{"compound": "a-InGaZnO4 obtained at a quenching rate of 3 K ps⁻¹", "system": "Ga atom (bonded to 4 O; 2.78 Å from the defect) at an O vacancy holding one H (charge -1; as H on metal; the missing O was bonded to 3 In; nearest metals In at 1.9 Å, In at 1.9 Å, In at 2.0 Å, Zn at 2.9 Å and Ga at 3.5 Å)", "method": "LAK on r²SCAN geometries", "remark": "such values missed their lab check; a learned potential made the glass; metals trap two of the electrons, and in HSE06 such forms are almost never as stable as charge +1; includes a lasting rearrangement of the glass", "⁷¹Ga NMR quadrupolar coupling parameter C_Q [MHz]": 16.1}